Computed values

titanium diselenide (TiSe2) in #166 | r2SCAN+D3(BJ) | lattice parameter a: 3.535 Å | lattice parameter c: 18.68 Å | theoretical density: 5.071 g/cm³ | mean distance to the closest neighbouring atom: 2.547 Å; vs measured: TiSe2 (hexagonal, P-3m1): density = 5.26 g/cm³
Ta-W-Nb compound Ta6W5Nb in #71, (001) biaxial strain, ε = -1.5% | r²SCAN | lattice parameter a: 4.513 Å | unit cell dimension b: 6.376 Å | lattice parameter c: 13.98 Å | theoretical density: 17.32 g/cm³ | mean distance to the closest neighbouring atom: 2.759 Å | shortest Nb nearest-neighbour distance: 2.774 Å
rubidium thallium fluoride RbTlF2 in #38 | HSE | lattice parameter a: 3.947 Å | unit cell dimension b: 3.865 Å | lattice parameter c: 12.88 Å | theoretical density: 5.543 g/cm³ | mean distance to the closest neighbouring atom: 2.569 Å
Sc-Pt-Ga compound Sc5Pt4Ga in #123 | r²SCAN | lattice parameter a: 3.302 Å | lattice parameter c: 16.52 Å | theoretical density: 9.908 g/cm³ | mean distance to the closest neighbouring atom: 2.838 Å